| compound | symmetry | case | theory | remark | isotropic ⁶⁷Zn hyperfine coupling a [MHz] | axial ⁶⁷Zn hyperfine coupling b (A∥ = a + 2b) [MHz] |
|---|---|---|---|---|---|---|
| wurtzite ZnO | P63mc | Ag on Zn's site next to N on O's site, charge -1, spin 1/2, about C3v symmetry, nucleus: Zn with 4 O at 1.97 to 2.01 Å, 2.96 Å from the atom with the most spin | DD-PBE0 on HSE06 geometries | the isotropic part lacks core polarization | -2.31 | 0.31 |